Calculations on CsKLi$_{4}$Sb$_{2}$ in Pmm2 with r2SCAN+rVV10 shifted to the HSE06 gap yield a long-wavelength refractive index of 2.49, an optical permittivity ε$_{opt}$ of 6.22, an optical constant n at 589 nm of 3.08, a Δn(λ → ∞) of 0.039, a Δn(589 nm) of 0.281 and an energy at which direct absorption first reaches 1 per micrometre of 1.90 eV.

With r2SCAN meta-GGA, we obtain for BaMg$_{2}$Ag$_{2}$Sn$_{2}$ in R$\bar{3}$m (remark: metallic, and in good metals electrons carry most of the heat) a bulk/shear modulus ratio of 1.79, a v$_{l}$ of 3.73 km s⁻¹, a speed of sound (transverse waves) of 2.11 km s⁻¹, a Debye-averaged speed of sound of 2.35 km s⁻¹, a T$_{D}$ of 237 K and a glass limit of κ$_{lat}$ of 0.51 W/mK.

Calculations on Gd$_{6}$NiSi$_{2}$S$_{14}$ in P3 with r2SCAN meta-GGA yield a maximum spin moment within an atomic sphere of 6.97 Bohr magnetons.

With r2SCAN meta-GGA, we obtain for NdIrIn$_{2}$ in Cmcm a λ$_{dip}$ (reflectance) of 500 nm and a reflectance R(λ$_{dip}$) of 49 %.